{"formula": "amorphous In-Ga-Zn-O (In:Ga:Zn = 3:1:2)", "case": "O atom (bonded to 1 In, 1 Ga and 1 Zn; 3.90 Å from the defect) at interstitial H (charge +1; as a hydroxyl; nearest metals Zn at 2.3 Å, Zn at 2.3 Å, Zn at 2.5 Å, In at 2.6 Å and In at 2.7 Å)", "xc": "r2SCAN", "remark": "such values missed their lab check; a learned potential made the glass", "oxygen-17 quadrupolar coupling C_Q [MHz]": -4.04, "asymmetry ηQ of the quadrupole coupling tensor": 0.21}
{"formula": "amorphous In-Ga-Zn oxide (In:Ga:Zn = 1:3:2)", "case": "O atom (bonded to 2 Ga and 1 Zn at 1.84 to 1.92 Å) (the higher in coupling of 2 such), defect-free, quenched sample 5", "xc": "r2SCAN with semicore states", "remark": "such values missed their lab check; a learned potential made the glass", "oxygen-17 quadrupolar coupling C_Q [MHz]": 4.82}
{"formula": "a-InGaZnO4 (low density, 5.53 g/cc)", "case": "O atom (bonded to 1 In and 2 Ga; 3.67 Å from the defect) at interstitial H (charge -1; as a hydroxyl; nearest metals Ga at 2.4 Å, Ga at 2.5 Å, Zn at 2.5 Å, Zn at 2.7 Å and In at 2.9 Å)", "xc": "LAK on r2SCAN geometries", "remark": "such values missed their lab check; a learned potential made the glass; metals trap two of the electrons, and in HSE06 such forms are almost never as stable as charge +1; includes a lasting rearrangement of the glass", "oxygen-17 quadrupolar coupling C_Q [MHz]": 5.01}
{"formula": "amorphous In-Ga-Zn-O (In:Ga:Zn = 2:1:2)", "case": "O atom (bonded to 1 In, 1 Ga and 2 Zn at 1.87 to 2.16 Å), defect-free, melt-quenched sample 2", "xc": "HSE06 on r2SCAN geometries", "remark": "such values missed their lab check; a learned potential made the glass; the sign means little, as η is near 1", "oxygen-17 quadrupolar coupling C_Q [MHz]": 2.66}
{"formula": "amorphous In-Ga-Zn-O (In:Ga:Zn = 2:1:1)", "case": "O atom (bonded to 3 In and 1 Ga; to 3 In without the defect; 2.67 Å from the defect) at interstitial H (charge -1; as H on metal; nearest metals In at 1.9 Å, In at 1.9 Å, In at 2.9 Å, Zn at 3.3 Å and Ga at 3.4 Å)", "xc": "HSE06 on r2SCAN geometries", "remark": "such values missed their lab check; a learned potential made the glass; usually not the lowest form at this charge", "oxygen-17 quadrupolar coupling C_Q [MHz]": 4.20}
{"formula": "amorphous InGaO_x (In/Ga = 1/1)", "case": "O atom (bonded to 1 In and 2 Ga; 3.57 Å from the defect) at interstitial H (charge -1; as H on metal; nearest metals Ga at 1.7 Å, In at 2.0 Å, Ga at 2.7 Å, In at 3.3 Å and In at 3.3 Å)", "xc": "LAK on r2SCAN geometries", "remark": "such values missed their lab check; a learned potential made the glass; usually not the lowest form at this charge", "oxygen-17 quadrupolar coupling C_Q [MHz]": 5.62}
{"formula": "amorphous InGaO_x (In/Ga = 1/5)", "case": "O atom (bonded to 1 In and 2 Ga; 2.55 Å from the defect) at interstitial H (charge -1; as H on metal; nearest metals Ga at 1.7 Å, In at 2.3 Å, Ga at 2.5 Å, In at 2.8 Å and In at 3.1 Å)", "xc": "r2SCAN", "remark": "such values missed their lab check; a learned potential made the glass; usually not the lowest form at this charge", "oxygen-17 quadrupolar coupling C_Q [MHz]": 3.70, "asymmetry ηQ of the quadrupole coupling tensor": 0.44}
{"formula": "amorphous InGaO_x (In/Ga = 1/2)", "case": "O atom (bonded to 1 In and 2 Ga at 1.87 to 2.21 Å), defect-free, melt-quenched sample 2", "xc": "LAK on r2SCAN geometries", "remark": "such values missed their lab check; a learned potential made the glass", "oxygen-17 quadrupolar coupling C_Q [MHz]": 3.97}